Relaxed structures from a DFT study of SiC (F-43m); in compression along [100]

They can include metastable forms, forms that only their symmetry keeps from distorting, and reference structures, such as a clean host or a free molecule. Many lattices were held, and may come from another functional.

The crystal (SiC), relaxed in r2SCAN with its compressive strain held at 0.8% and its other strains free:
{"group": "I-4m2", "cell": {"a": 3.086, "c": 4.32}, "sites": [["C", "2d", 0, 0.5, 0.75], ["Si", "2a", 0, 0, 0]]}

The crystal (SiC), relaxed in r2SCAN with its compressive strain held at 2% and its other strains free:
{"group": "I-4m2", "cell": {"a": 3.095, "c": 4.268}, "sites": [["C", "2d", 0, 0.5, 0.75], ["Si", "2a", 0, 0, 0]]}

The crystal (SiC), relaxed in r2SCAN with its compressive strain held at 4% and its other strains free:
{"group": "I-4m2", "cell": {"a": 3.113, "c": 4.181}, "sites": [["C", "2d", 0, 0.5, 0.75], ["Si", "2a", 0, 0, 0]]}

The crystal (SiC), relaxed in r2SCAN with its compressive strain held at 6% and its other strains free:
{"group": "I-4m2", "cell": {"a": 3.132, "c": 4.094}, "sites": [["C", "2d", 0, 0.5, 0.75], ["Si", "2a", 0, 0, 0]]}

The crystal (SiC), relaxed in r2SCAN with its compressive strain held at 8% and its other strains free:
{"group": "I-4m2", "cell": {"a": 3.152, "c": 4.007}, "sites": [["C", "2d", 0, 0.5, 0.75], ["Si", "2a", 0, 0, 0]]}

The crystal (SiC), relaxed in r2SCAN with its compressive strain held at 10% and its other strains free:
{"group": "I-4m2", "cell": {"a": 3.173, "c": 3.919}, "sites": [["C", "2d", 0, 0.5, 0.75], ["Si", "2a", 0, 0, 0]]}

The crystal (SiC), relaxed in r2SCAN with its compressive strain held at 12% and its other strains free:
{"group": "I-4m2", "cell": {"a": 3.196, "c": 3.832}, "sites": [["C", "2d", 0, 0.5, 0.75], ["Si", "2a", 0, 0, 0]]}

The crystal (SiC), relaxed in r2SCAN with its compressive strain held at 14% and its other strains free:
{"group": "I-4m2", "cell": {"a": 3.219, "c": 3.745}, "sites": [["C", "2d", 0, 0.5, 0.75], ["Si", "2a", 0, 0, 0]]}

The crystal (SiC), relaxed in r2SCAN with its compressive strain held at 16% and its other strains free:
{"group": "I-4m2", "cell": {"a": 3.242, "c": 3.658}, "sites": [["C", "2d", 0, 0.5, 0.75], ["Si", "2a", 0, 0, 0]]}

The crystal (SiC), relaxed in r2SCAN with its compressive strain held at 18% and its other strains free:
{"group": "I-4m2", "cell": {"a": 3.265, "c": 3.571}, "sites": [["C", "2d", 0, 0.5, 0.75], ["Si", "2a", 0, 0, 0]]}

The crystal (SiC), relaxed in r2SCAN with its compressive strain held at 20% and its other strains free:
{"group": "I-4m2", "cell": {"a": 3.289, "c": 3.484}, "sites": [["C", "2d", 0, 0.5, 0.75], ["Si", "2a", 0, 0, 0]]}

The crystal (SiC), relaxed in r2SCAN with its compressive strain held at 22% and its other strains free:
{"group": "I-4m2", "cell": {"a": 3.312, "c": 3.397}, "sites": [["C", "2d", 0, 0.5, 0.75], ["Si", "2a", 0, 0, 0]]}

The crystal (SiC), relaxed in r2SCAN with its compressive strain held at 24% and its other strains free:
{"group": "I-4m2", "cell": {"a": 3.337, "c": 3.31}, "sites": [["C", "2d", 0, 0.5, 0.75], ["Si", "2a", 0, 0, 0]]}

The crystal (SiC), relaxed in r2SCAN with its compressive strain held at 26% and its other strains free:
{"group": "I-4m2", "cell": {"a": 3.367, "c": 3.223}, "sites": [["C", "2d", 0, 0.5, 0.75], ["Si", "2a", 0, 0, 0]]}

The crystal (SiC), relaxed in r2SCAN with its compressive strain held at 28% and its other strains free:
{"group": "I-4m2", "cell": {"a": 3.397, "c": 3.136}, "sites": [["C", "2d", 0, 0.5, 0.75], ["Si", "2a", 0, 0, 0]]}

The crystal (SiC), relaxed in r2SCAN with its compressive strain held at 30% and its other strains free:
{"group": "I-4m2", "cell": {"a": 3.424, "c": 3.048}, "sites": [["C", "2d", 0, 0.5, 0.75], ["Si", "2a", 0, 0, 0]]}

The crystal (SiC), relaxed in PBEsol with its compressive strain held at 0.8% and its other strains free:
{"group": "I-4m2", "cell": {"a": 3.089, "c": 4.325}, "sites": [["C", "2d", 0, 0.5, 0.75], ["Si", "2a", 0, 0, 0]]}

The crystal (SiC), relaxed in PBEsol with its compressive strain held at 2% and its other strains free:
{"group": "I-4m2", "cell": {"a": 3.099, "c": 4.272}, "sites": [["C", "2d", 0, 0.5, 0.75], ["Si", "2a", 0, 0, 0]]}

The crystal (SiC), relaxed in PBEsol with its compressive strain held at 4% and its other strains free:
{"group": "I-4m2", "cell": {"a": 3.118, "c": 4.185}, "sites": [["C", "2d", 0, 0.5, 0.75], ["Si", "2a", 0, 0, 0]]}

The crystal (SiC), relaxed in PBEsol with its compressive strain held at 6% and its other strains free:
{"group": "I-4m2", "cell": {"a": 3.138, "c": 4.098}, "sites": [["C", "2d", 0, 0.5, 0.75], ["Si", "2a", 0, 0, 0]]}

The crystal (SiC), relaxed in PBEsol with its compressive strain held at 8% and its other strains free:
{"group": "I-4m2", "cell": {"a": 3.159, "c": 4.011}, "sites": [["C", "2d", 0, 0.5, 0.75], ["Si", "2a", 0, 0, 0]]}

The crystal (SiC), relaxed in PBEsol with its compressive strain held at 10% and its other strains free:
{"group": "I-4m2", "cell": {"a": 3.181, "c": 3.923}, "sites": [["C", "2d", 0, 0.5, 0.75], ["Si", "2a", 0, 0, 0]]}

The crystal (SiC), relaxed in PBEsol with its compressive strain held at 12% and its other strains free:
{"group": "I-4m2", "cell": {"a": 3.204, "c": 3.836}, "sites": [["C", "2d", 0, 0.5, 0.75], ["Si", "2a", 0, 0, 0]]}

The crystal (SiC), relaxed in PBEsol with its compressive strain held at 14% and its other strains free:
{"group": "I-4m2", "cell": {"a": 3.228, "c": 3.749}, "sites": [["C", "2d", 0, 0.5, 0.75], ["Si", "2a", 0, 0, 0]]}

The crystal (SiC), relaxed in PBEsol with its compressive strain held at 16% and its other strains free:
{"group": "I-4m2", "cell": {"a": 3.252, "c": 3.662}, "sites": [["C", "2d", 0, 0.5, 0.75], ["Si", "2a", 0, 0, 0]]}

The crystal (SiC), relaxed in PBEsol with its compressive strain held at 18% and its other strains free:
{"group": "I-4m2", "cell": {"a": 3.276, "c": 3.575}, "sites": [["C", "2d", 0, 0.5, 0.75], ["Si", "2a", 0, 0, 0]]}

The crystal (SiC), relaxed in PBEsol with its compressive strain held at 20% and its other strains free:
{"group": "I-4m2", "cell": {"a": 3.301, "c": 3.488}, "sites": [["C", "2d", 0, 0.5, 0.75], ["Si", "2a", 0, 0, 0]]}

The crystal (SiC), relaxed in PBEsol with its compressive strain held at 22% and its other strains free:
{"group": "I-4m2", "cell": {"a": 3.327, "c": 3.4}, "sites": [["C", "2d", 0, 0.5, 0.75], ["Si", "2a", 0, 0, 0]]}

The crystal (SiC), relaxed in PBEsol with its compressive strain held at 24% and its other strains free:
{"group": "I-4m2", "cell": {"a": 3.356, "c": 3.313}, "sites": [["C", "2d", 0, 0.5, 0.75], ["Si", "2a", 0, 0, 0]]}

The crystal (SiC), relaxed in PBEsol with its compressive strain held at 26% and its other strains free:
{"group": "I-4m2", "cell": {"a": 3.386, "c": 3.226}, "sites": [["C", "2d", 0, 0.5, 0.75], ["Si", "2a", 0, 0, 0]]}

The crystal (SiC), relaxed in PBEsol with its compressive strain held at 28% and its other strains free:
{"group": "I-4m2", "cell": {"a": 3.415, "c": 3.139}, "sites": [["C", "2d", 0, 0.5, 0.75], ["Si", "2a", 0, 0, 0]]}

The crystal (SiC), relaxed in PBEsol with its compressive strain held at 30% and its other strains free:
{"group": "I-4m2", "cell": {"a": 3.446, "c": 3.052}, "sites": [["C", "2d", 0, 0.5, 0.75], ["Si", "2a", 0, 0, 0]]}

The crystal (SiC), relaxed in RPBE with its compressive strain held at 0.8% and its other strains free:
{"group": "I-4m2", "cell": {"a": 3.117, "c": 4.364}, "sites": [["C", "2d", 0, 0.5, 0.75], ["Si", "2a", 0, 0, 0]]}

The crystal (SiC), relaxed in RPBE with its compressive strain held at 2% and its other strains free:
{"group": "I-4m2", "cell": {"a": 3.126, "c": 4.311}, "sites": [["C", "2d", 0, 0.5, 0.75], ["Si", "2a", 0, 0, 0]]}

The crystal (SiC), relaxed in RPBE with its compressive strain held at 4% and its other strains free:
{"group": "I-4m2", "cell": {"a": 3.144, "c": 4.223}, "sites": [["C", "2d", 0, 0.5, 0.75], ["Si", "2a", 0, 0, 0]]}

The crystal (SiC), relaxed in RPBE with its compressive strain held at 6% and its other strains free:
{"group": "I-4m2", "cell": {"a": 3.163, "c": 4.135}, "sites": [["C", "2d", 0, 0.5, 0.75], ["Si", "2a", 0, 0, 0]]}

The crystal (SiC), relaxed in RPBE with its compressive strain held at 8% and its other strains free:
{"group": "I-4m2", "cell": {"a": 3.183, "c": 4.047}, "sites": [["C", "2d", 0, 0.5, 0.75], ["Si", "2a", 0, 0, 0]]}

The crystal (SiC), relaxed in RPBE with its compressive strain held at 10% and its other strains free:
{"group": "I-4m2", "cell": {"a": 3.205, "c": 3.959}, "sites": [["C", "2d", 0, 0.5, 0.75], ["Si", "2a", 0, 0, 0]]}

The crystal (SiC), relaxed in RPBE with its compressive strain held at 12% and its other strains free:
{"group": "I-4m2", "cell": {"a": 3.228, "c": 3.871}, "sites": [["C", "2d", 0, 0.5, 0.75], ["Si", "2a", 0, 0, 0]]}

The crystal (SiC), relaxed in RPBE with its compressive strain held at 14% and its other strains free:
{"group": "I-4m2", "cell": {"a": 3.251, "c": 3.783}, "sites": [["C", "2d", 0, 0.5, 0.75], ["Si", "2a", 0, 0, 0]]}

The crystal (SiC), relaxed in RPBE with its compressive strain held at 16% and its other strains free:
{"group": "I-4m2", "cell": {"a": 3.275, "c": 3.695}, "sites": [["C", "2d", 0, 0.5, 0.75], ["Si", "2a", 0, 0, 0]]}

The crystal (SiC), relaxed in RPBE with its compressive strain held at 18% and its other strains free:
{"group": "I-4m2", "cell": {"a": 3.298, "c": 3.607}, "sites": [["C", "2d", 0, 0.5, 0.75], ["Si", "2a", 0, 0, 0]]}

The crystal (SiC), relaxed in RPBE with its compressive strain held at 20% and its other strains free:
{"group": "I-4m2", "cell": {"a": 3.322, "c": 3.519}, "sites": [["C", "2d", 0, 0.5, 0.75], ["Si", "2a", 0, 0, 0]]}

The crystal (SiC), relaxed in RPBE with its compressive strain held at 22% and its other strains free:
{"group": "I-4m2", "cell": {"a": 3.347, "c": 3.431}, "sites": [["C", "2d", 0, 0.5, 0.75], ["Si", "2a", 0, 0, 0]]}

The crystal (SiC), relaxed in RPBE with its compressive strain held at 24% and its other strains free:
{"group": "I-4m2", "cell": {"a": 3.375, "c": 3.343}, "sites": [["C", "2d", 0, 0.5, 0.75], ["Si", "2a", 0, 0, 0]]}

The crystal (SiC), relaxed in RPBE with its compressive strain held at 26% and its other strains free:
{"group": "I-4m2", "cell": {"a": 3.406, "c": 3.255}, "sites": [["C", "2d", 0, 0.5, 0.75], ["Si", "2a", 0, 0, 0]]}

The crystal (SiC), relaxed in RPBE with its compressive strain held at 28% and its other strains free:
{"group": "I-4m2", "cell": {"a": 3.436, "c": 3.167}, "sites": [["C", "2d", 0, 0.5, 0.75], ["Si", "2a", 0, 0, 0]]}

The crystal (SiC), relaxed in RPBE with its compressive strain held at 30% and its other strains free:
{"group": "I-4m2", "cell": {"a": 3.466, "c": 3.079}, "sites": [["C", "2d", 0, 0.5, 0.75], ["Si", "2a", 0, 0, 0]]}
